DFT results

the study of a defect (r2SCAN, against HSE06's band edges) gives a copper-on-zinc substitution in ZnO₂ (space group #205) a defect formation energy (DFE) with EF at the center of the band gap, under defect-favoring growth conditions of -0.24 eV.

the study of a defect (r2SCAN, against HSE06's band edges) predicts that interstitial H in Hg2CdSeS2 (space group Cmc21) has a defect formation energy (DFE) with EF at the center of the band gap, under defect-favoring growth conditions of 0.54 eV.

the study of a defect (r2SCAN+rVV10, against HSE06's band edges) gives hydrogen in an interstitial position in B₁₄As₃P₁₁ (space group #5) a defect formation energy (DFE) with EF at the center of the band gap, under defect-favoring growth conditions of 3.06 eV.

the study of a defect (r2SCAN+rVV10, against HSE06's band edges) gives interstitial H in GaAl2P3 (space group Cmc21) a defect formation energy (DFE) with EF at the center of the band gap, under defect-favoring growth conditions of 2.06 eV.

the study of a defect (r2SCAN, against HSE06's band edges) gives hydrogen in an interstitial position in ScGaTe₃ (space group #62) a defect formation energy (DFE) with EF at the center of the band gap, under defect-favoring growth conditions of 1.76 eV.

the study of a defect (r2SCAN, against HSE06's band edges) predicts that gold in an interstitial position in ordered Ga₀.₅Al₁.₅O₃ (space group #14) has a defect formation energy (DFE) with EF at the center of the band gap, under defect-favoring growth conditions of 6.45 eV and a gold interstitial defect formation energy relative to the pure element, with the Fermi level at midgap of 6.45 eV.

the study of a defect (r2SCAN, against HSE06's band edges, with one trapped carrier's self-interaction removed) predicts that a phosphorus-on-sulfur substitution in Zn₃BeAlAsS₄ (space group #1) has a defect formation energy (DFE) with EF at the center of the band gap, under defect-favoring growth conditions of 0.24 eV.

the study of a defect (r2SCAN+rVV10, against HSE06's band edges) predicts that hydrogen in an interstitial position in Li₇Ag₂As₃ (space group #185) has a defect formation energy (DFE) with EF at the center of the band gap, under defect-favoring growth conditions of 1.37 eV.

the study of a defect (r2SCAN+rVV10, against HSE06's band edges) predicts that interstitial H in AgCu9Be5Si5Te20 (space group I-4) has a defect formation energy (DFE) with EF at the center of the band gap, under defect-favoring growth conditions of 1.37 eV.

the study of a defect (r2SCAN, against HSE06's band edges, with one trapped carrier's self-interaction removed) predicts that a nitrogen-on-oxygen substitution in Tl₂Ta₄O₁₁ (space group #15) has a defect formation energy (DFE) with EF at the center of the band gap, under defect-favoring growth conditions of 1.87 eV.

the study of a defect (r2SCAN, against HSE06's band edges, with one trapped carrier's self-interaction removed) gives a sodium-on-strontium substitution in Sr₂GaTaO₆ (space group #87) a defect formation energy (DFE) with EF at the center of the band gap, under defect-favoring growth conditions of -0.33 eV.

the study of a defect (r2SCAN, against HSE06's band edges) gives an arsenic-on-selenium substitution in Ag₂MgSiSe₃S (space group #8) a defect formation energy (DFE) with EF at the center of the band gap, under defect-favoring growth conditions of 0.96 eV.

the study of a defect (r2SCAN+rVV10, against HSE06's band edges) predicts that interstitial H in CdSe2 (space group Pbca) has a defect formation energy (DFE) with EF at the center of the band gap, under defect-favoring growth conditions of 1.22 eV.

the study of a defect (r2SCAN, against HSE06's band edges, with one trapped carrier's self-interaction removed) predicts that a carbon-on-nitrogen substitution in ordered Ga₀.₂₅Al₀.₇₅N (space group #31) has a defect formation energy (DFE) with EF at the center of the band gap, under defect-favoring growth conditions of 2.73 eV.

the study of a defect (r2SCAN+rVV10, against HSE06's band edges) predicts that interstitial H in Al4Sb2Te3 (space group Imm2) has a defect formation energy (DFE) with EF at the center of the band gap, under defect-favoring growth conditions of 1.25 eV.

the study of a defect (r2SCAN+rVV10, against HSE06's band edges) predicts that an antimony-on-tellurium substitution in GaTeCl (space group #58) has a defect formation energy (DFE) with EF at the center of the band gap, under defect-favoring growth conditions of 0.45 eV.